Calculated properties

compound & symmetry & theory & result \\
\hline
PbRe2O8 & P-3m1 & r2SCANh & computed energy band gap 5.10 eV \\
perovskite CeScO$_{3}$ & - & r2SCAN & maximum local magnetic moment 0.92 μB; saturation magnetisation μ_0M_s 0.00 T \\